clean Si-Co-Si trilayer-terminated CoSi2(111), C atom (bonded to 3 H and N; one of 6 alike) of intact adsorbed SiH(NMe2)3, adsorbed at a surface density of 0.91 × 10¹⁴ per cm² by r2SCAN+rVV10 (remark: at best metastable, as a reacted form is lower) → bond distance R(C–H) 1.09 Å, bond distance R(C–N) 1.50 Å, z − z(top heavy atom of the adsorbate-free surface) 2.6 Å
amorphous SiO2 with a surface OH density of 4.1 nm⁻², C atom (in C6H15O3Si; bonded to 3 H and C; one of 3 alike) of the adsorbed product of the step O-H* + Si(OEt)4 → O-Si(OEt)3* + EtOH, adsorbed at a surface density of 0.69 × 10¹⁴ per cm² by r2SCAN+rVV10 (remark: one small patch, and a learned potential made the glass; the surface is metastable, as it has a lower form; the product may have lower forms) → bond distance R(C–H) 1.09 Å, carbon–carbon bond length 1.51 Å, z − z(top heavy atom of the adsorbate-free surface) 1.5 Å